Computed values

O-vacancy defect near the interface of an amorphous HfO2 film on amorphous InGaZnO4, 1.5 Å into the amorphous HfO2 from interface 2, total charge +1, reaction: H in the O vacancy → the vacancy + H on a nearby anion by r²SCAN + harmonic transition-state theory (remark: one path at one site in one model; only H's modes are counted; no tunnelling; not checked against measurements) => KIE (kH/kD) of the forward reaction at 125 °C 2.1, KIE (kH/kD) of the forward reaction at 400 °C 1.7, kr,H/kr,D at 125 °C 5.0, kr,H/kr,D at 400 °C 2.7
silicon dangling bond with two Si neighbors and one O neighbor, near the interface between Si(001) and SiO2, 1.2 Å into the Si from interface 1, total charge -1, reaction: Si-H → bare Si + H in a nearby bond by r²SCAN + harmonic transition-state theory (remark: one path at one site in one model; a carrier stays in the bands, so the reacting atoms have another charge; only H's modes are counted; no tunnelling; the same calculation in HSE06 missed its lab check) => KIE (kH/kD) of the forward reaction at 125 °C 2.0, KIE (kH/kD) of the forward reaction at 400 °C 1.6, kr,H/kr,D at 125 °C 1.7, kr,H/kr,D at 400 °C 1.5
germanium dangling bond back-bonded to three germanium atoms near the interface of GeO2 with Ge(001), 1.5 Å into the Ge from interface 2, total charge 0, reaction: Ge-H → H in one of that atom's back bonds by r²SCAN + harmonic transition-state theory (remark: one path at one site in one model; only H's modes are counted; no tunnelling; not checked against measurements) => KIE (kH/kD) of the forward reaction at 125 °C 1.9, KIE (kH/kD) of the forward reaction at 400 °C 1.6, kr,H/kr,D at 125 °C 1.4, kr,H/kr,D at 400 °C 1.4
a regular Si-Si bond near the interface of Si4O5N2 on Si(001), 1.0 Å into the Si from interface 1, total charge +1, reaction: among the atoms of Si-H-Si, a step that breaks Si-H and Si-H and forms Si-Si and O-H by r²SCAN + harmonic transition-state theory (remark: one path at one site in one model; a more direct path may be much lower; only H's modes are counted; no tunnelling; not checked against measurements) => KIE (kH/kD) of the forward reaction at 125 °C 1.8, KIE (kH/kD) of the forward reaction at 400 °C 1.6
defect-free O site near the all-amorphous interface of SiO2 on InGaZnO4, 3.3 Å into the amorphous InGaZnO4 from interface 1, total charge +1, reaction: O-H → H on another O, sought towards the channel's middle by r²SCAN + harmonic transition-state theory (remark: one path at one site in one model; only H's modes are counted; no tunnelling; not checked against measurements) => KIE (kH/kD) of the forward reaction at 125 °C 3.9, KIE (kH/kD) of the forward reaction at 400 °C 2.4
O vacancy near the interface of SiO2 on both polar faces of 4H-SiC, 0.9 Å into the amorphous SiO2 from interface 1, the Si face, (0001), of 4H-SiC against SiO2, total charge 0, reaction: Si-Si + H2O → Si-OH + H-Si by r²SCAN + harmonic transition-state theory (remark: one path at one site in one model; the bonds that change differ from those named; an end point may not be fully relaxed; more than one step, with one saddle converged; only H's modes are counted; no tunnelling; not checked against measurements) => KIE (kH/kD) of the forward reaction at 125 °C 5.3, KIE (kH/kD) of the forward reaction at 400 °C 2.8, kr,H/kr,D at 125 °C 3.0, kr,H/kr,D at 400 °C 2.0
O vacancy near the interface of an amorphous HfO2 layer on a WS2 monolayer, 3.2 Å into the amorphous HfO2 from interface 1, total charge +1, reaction: H in the O vacancy → the vacancy + H on a nearby anion by r²SCAN+rVV10 + harmonic transition-state theory (remark: one path at one site in one model; only H's modes are counted; no tunnelling; not checked against measurements) => KIE (kH/kD) of the forward reaction at 125 °C 1.7, KIE (kH/kD) of the forward reaction at 400 °C 1.5
an O vacancy near the interface of Al2O3 on As-terminated In0.5Ga0.5As(001), 1.0 Å into the amorphous Al2O3 from interface 1, the upper As-terminated (001) face of In0.5Ga0.5As against Al2O3, total charge +1, reaction: H in the O vacancy → the vacancy + H on a nearby anion by r²SCAN + harmonic transition-state theory (remark: one path at one site in one model; more than one step, with one saddle converged; only H's modes are counted; no tunnelling; not checked against measurements) => KIE (kH/kD) of the forward reaction at 125 °C 2.1, KIE (kH/kD) of the forward reaction at 400 °C 1.7, kr,H/kr,D at 125 °C 4.3, kr,H/kr,D at 400 °C 2.4
regular O site near the interface of a-Al2O3 deposited on bixbyite In2O3(001), 3.1 Å into the amorphous Al2O3 from interface 2, total charge +1, reaction: O-H → H on another O, sought towards the channel's middle by r²SCAN + harmonic transition-state theory (remark: one path at one site in one model; may include a change elsewhere in the stack; an end point may not be fully relaxed; only H's modes are counted; no tunnelling; not checked against measurements) => KIE (kH/kD) of the forward reaction at 125 °C 3.8, KIE (kH/kD) of the forward reaction at 400 °C 2.4
•O≡Hf3 center near the interface of a-HfO2 with single-layer MoS2, 1.8 Å into the amorphous HfO2 from interface 1, total charge 0, reaction: O-H + H′2 → O-H′ + HH′ by r²SCAN+rVV10 + harmonic transition-state theory (remark: one path at one site in one model; only H's modes are counted; no tunnelling; not checked against measurements) => KIE (kH/kD) of the forward reaction at 125 °C 1.1, KIE (kH/kD) of the forward reaction at 400 °C 1.4, kr,H/kr,D at 125 °C 1.1, kr,H/kr,D at 400 °C 1.4
unsaturated bond on a Si atom bonded to three N atoms, close to the interface of Si3N4 on the polar faces of GaN, 1.0 Å into the amorphous Si3N4 from interface 2, the N face, (000-1), of GaN against Si3N4, total charge 0, reaction: Si• + H2 → Si-H + H by r²SCAN + harmonic transition-state theory (remark: one path at one site in one model; only H's modes are counted; no tunnelling; not checked against measurements) => KIE (kH/kD) of the forward reaction at 125 °C 4.9, KIE (kH/kD) of the forward reaction at 400 °C 2.9
O-vacancy defect near the interface of an amorphous Al2O3 film on amorphous InGaZnO4, 1.6 Å into the amorphous InGaZnO4 from interface 2, total charge 0, reaction: the O vacancy + H2 → 2 H on its cations by r²SCAN + harmonic transition-state theory (remark: one path at one site in one model; only H's modes are counted; no tunnelling; not checked against measurements) => KIE (kH/kD) of the forward reaction at 125 °C 4.4, KIE (kH/kD) of the forward reaction at 400 °C 2.8, kr,H/kr,D at 125 °C 2.0, kr,H/kr,D at 400 °C 1.7
three-coordinated Si dangling-bond site (all three neighbours Si) near the interface of HfO2/SiO2 on a Si(001) substrate, 0.4 Å into the Si from interface 1, the upper (001) face of Si against SiO2, total charge +1, reaction: Si-H + H on an anion → bare Si + H2 by r²SCAN + harmonic transition-state theory (remark: one path at one site in one model; the reactants have a lower arrangement; only H's modes are counted; no tunnelling; the same calculation in HSE06 missed its lab check) => KIE (kH/kD) of the forward reaction at 125 °C 5.7, KIE (kH/kD) of the forward reaction at 400 °C 3.0
O-vacancy defect near the interface of an amorphous Al2O3 film on amorphous In3GaZn2O8, 0.4 Å into the amorphous Al2O3 from interface 2, total charge +1, reaction: H in the O vacancy → the vacancy + H on a nearby anion by r²SCAN + harmonic transition-state theory (remark: one path at one site in one model; only H's modes are counted; no tunnelling; not checked against measurements) => KIE (kH/kD) of the forward reaction at 125 °C 2.1, KIE (kH/kD) of the forward reaction at 400 °C 1.7
an O vacancy near the interface of Al2SiO5 on GaN(0001), 0.8 Å into the amorphous Al2SiO5 from interface 1, the Ga face, (0001), of GaN against Al2SiO5, total charge +1, reaction: H in the O vacancy → the vacancy + H on a nearby anion by r²SCAN + harmonic transition-state theory (remark: one path at one site in one model; only H's modes are counted; no tunnelling; not checked against measurements) => KIE (kH/kD) of the forward reaction at 125 °C 2.1, KIE (kH/kD) of the forward reaction at 400 °C 1.7
DB_Si (Ge2O back-bond configuration) near the Si0.75Ge0.25(001)/SiO2/HfO2 interface (Si0.75Ge0.25 at the in-plane lattice constant of Si), 0.4 Å into the Si0.75Ge0.25 from interface 4, the lower (001) face of Si0.75Ge0.25 against SiO2, total charge 0, reaction: Si-H → bare Si + H in a nearby bond by r²SCAN + harmonic transition-state theory (remark: one path at one site in one model; the bonds that change differ from those named; only H's modes are counted; no tunnelling; the same calculation in HSE06 missed its lab check) => KIE (kH/kD) of the forward reaction at 125 °C 2.0, KIE (kH/kD) of the forward reaction at 400 °C 1.7, kr,H/kr,D at 125 °C 2.1, kr,H/kr,D at 400 °C 1.7
silicon dangling bond back-bonded to three silicon atoms near the interface of Si2N2O with Si(001), 1.0 Å into the Si from interface 2, total charge 0, reaction: Si• + H2 → Si-H + H by r²SCAN + harmonic transition-state theory (remark: one path at one site in one model; the released atom ends up bonded, not free; an end point may not be fully relaxed; only H's modes are counted; no tunnelling; the same calculation in HSE06 missed its lab check) => KIE (kH/kD) of the forward reaction at 125 °C 4.6, KIE (kH/kD) of the forward reaction at 400 °C 2.8
O-vacancy defect near the interface of an amorphous HfO2 film on amorphous Al2O3, 5.5 Å into the amorphous HfO2 from interface 1, total charge +1, reaction: H in the O vacancy → the vacancy + H on a nearby anion by r²SCAN + harmonic transition-state theory (remark: one path at one site in one model; only H's modes are counted; no tunnelling; not checked against measurements) => KIE (kH/kD) of the forward reaction at 125 °C 1.3, KIE (kH/kD) of the forward reaction at 400 °C 1.4, kr,H/kr,D at 125 °C 3.6, kr,H/kr,D at 400 °C 2.2
near-interface Ga dangling bond with three N back-bonds at HfO2/GaN(0001), 0.7 Å into the GaN from interface 1, the Ga face, (0001), of GaN against HfO2, total charge +1, reaction: Ga-H + H on an anion → bare Ga + H2 by r²SCAN + harmonic transition-state theory (remark: one path at one site in one model; only H's modes are counted; no tunnelling; not checked against measurements) => KIE (kH/kD) of the forward reaction at 125 °C 3.6, KIE (kH/kD) of the forward reaction at 400 °C 2.3, kr,H/kr,D at 125 °C 2.2, kr,H/kr,D at 400 °C 2.0
Si dangling bond, Si_3 backbonds, near the SiO2/Si0.75Ge0.25(001) interface with Si0.75Ge0.25 pseudomorphic to Si, 0.8 Å into the Si0.75Ge0.25 from interface 2, total charge 0, reaction: Si-H → bare Si + H on a nearby anion by r²SCAN + harmonic transition-state theory (remark: one path at one site in one model; only H's modes are counted, with one too many at the saddle; no tunnelling; the same calculation in HSE06 missed its lab check) => KIE (kH/kD) of the forward reaction at 125 °C 1.3, KIE (kH/kD) of the forward reaction at 400 °C 1.1
V_N near the Si3N4/Si(001) interface, 2.1 Å into the amorphous Si3N4 from interface 1, total charge +1, reaction: among the atoms of the N vacancy + H2, a step that breaks Si-Si and H-H and forms Si-H and Si-H by r²SCAN + harmonic transition-state theory (remark: one path at one site in one model; a more direct path may be much lower; only H's modes are counted; no tunnelling; not checked against measurements) => KIE (kH/kD) of the forward reaction at 125 °C 1.7, KIE (kH/kD) of the forward reaction at 400 °C 1.8, kr,H/kr,D at 125 °C 2.3, kr,H/kr,D at 400 °C 1.7